## Ca6As3BrCl2 in P31m
DFT-LDA results
remark: doubtful: it includes the strain energy of another functional's geometry
energy of mixing from Ca2AsCl and Ca2AsBr in the P3m1 structure: 2.234 meV/atom